DFT results

r2SCAN+D3(BJ)-ATM predicts that a neutral Cu vacancy in CuSO4 (Pnma) (48-atom cell) (remark: not the ground state) has a calculated E_LUMO − E_HOMO of 0.000 eV.
r2SCAN gives neutral interstitial He in NiCu3 (C2/m, #12) (32-atom cell, Cu-rich) a formation enthalpy of 4.31 eV.
HSE06 predicts that the (11-20) surface of La2PTe (R3m) (17.0 Å film) has a calculated electronic band gap of 0.00 eV.
PBEsol predicts that the (100) surface of K2CuVSe4 (Fddd) (6.9 Å film) (remark: doubtful: the run may have ended in a false, metastable or unconverged electronic or spin state) has a magnetic moment per atom of 0.10 μ_B/atom.
v2-sregTM gives a Mn2CoZn(110) slab (P4mm, #99) (6.0 Å film) a work function φ of 4.86 eV.
r2SCAN predicts that a neutral missing Y atom in YHfGe (P4/nmm, #129) (24-atom cell) has a near-Fermi-level density of states (DOS, window half-width ≈ 0.4 eV) of 0.749 states/eV per atom.
r2SCAN+D3(BJ)-ATM predicts that Ba2ThCu2Se5 (C2/m, #12) has a formation energy of -1.69 eV atom⁻¹.
mBEEF predicts that CoMg2In2 (P4/mmm, #123) has a formation energy of 0.11 eV atom⁻¹.
PET-MAD-S 1.6 (machine-learned potential) predicts that a Ra2CaSeO6(110) slab (Fm-3m, #225) (8.8 Å film) has a surface formation energy of 1.43 J/m^2.
r2SCAN gives Al-site Si (site 2 of 4) in In2Al4P3Sb3 (P3m1, #156) (25% Si) an a-axis length of 4.248 angstrom, a unit-cell edge length c of 20.21 angstrom, a ⟨d⟩ from the doped site to its 4 NNs of 2.499 angstrom and an atomic volume change ΔΩ/Ω0 of -0.696 %.
N12 gives K4Cu2SbBi (Amm2, #38) an atomic volume of 33.5 Å^3/atom.
HSE06 gives BaMgZn2Ga2 (P-3m1) a near-Fermi-level density of states (DOS, window half-width ≈ 0.4 eV) of 0.383 states/eV per atom.